Simulation summary

formula  case  theory  remark  result
polar o-ZrO2 with 6.25% of the cations replaced by B and 1.56% of the O sites left vacant as compensation  zero stress, single Zr30B2O63 SQS, homogeneous polarization switching via the tetragonal phase  r²SCAN+rVV10  not checked against measurements; the tetragonal structure is distorted  E_reversed − E_initial (dopants fixed in place) 8.0 meV per formula unit; ferroelectric polarization Ps along c, half of the total reversal 2P_s 45.6 μC cm⁻²
a-InGaZnO (In:Ga:Zn = 1:1:2) with one O atom replaced by N  charge 0, with N bonded to Zn at 1.96 Å, In at 2.14 Å, Zn at 2.19 Å, In at 2.20 Å  r²SCAN  a learned potential made the glass  Bader charge on that N atom -1.21 e